Simulation summary

Crystal  System  Method  Remark  Migration barrier of the Si vacancy (along [1-10]) [eV]  Migration barrier of the Si vacancy (along [33-2]) [eV]
Si self-diffusion along the Σ11 (113)[1-10] symmetric tilt grain boundary in diamond-cubic Si  defect charge state 0  DD-PBE0  not checked against measurements; not relaxed in its magnetic state  1.46  1.46